First-principles data

Task: estimate the TASK result for a near-interface Ga vacancy, Al$_2$O$_3$ on As-terminated (001) In$_{0.5}$Ga$_{0.5}$As (5.4 Å into the In$_{0.5}$Ga$_{0.5}$As from its upper (001) interface with Al$_2$O$_3$, arsenic-terminated (interface 1)) (remark: one site in one model; one charge is only metastable; the defect moves or rebonds away from this site; the same calculation in HSE06 missed its lab check).
Answer: defect transition level (+3/+2) above E$_V$ of In$_{0.5}$Ga$_{0.5}$As -0.06 eV, defect transition level (+3/+1) above E$_V$ of In$_{0.5}$Ga$_{0.5}$As -0.28 eV and defect transition level (+2/+1) above E$_V$ of In$_{0.5}$Ga$_{0.5}$As -0.51 eV

Task: estimate the TASK result for a V_As–H complex near the pseudomorphic In$_{0.5}$Ga$_{0.5}$As/InP(001) interface (located in In$_{0.5}$Ga$_{0.5}$As, interface 1 at a distance of 0.8 Å) (remark: one site in one model; one charge is only metastable; the same calculation in HSE06 missed its lab check).
Answer: defect transition level (+1/0) above E$_V$ of In$_{0.5}$Ga$_{0.5}$As -0.30 eV and defect transition level (-1/-2) above E$_V$ of In$_{0.5}$Ga$_{0.5}$As 1.08 eV